When Sc$_3$Ge$_2$ in P4/mbm is calculated with r2SCAN (remark: the magnetic order is undecided), the total magnetic moment per atom is 0.04 μ_B/atom.

When MoMg$_3$O$_6$ in R3 is calculated with r²SCAN+U, the total magnetic moment per atom is 0.00 μ_B/atom.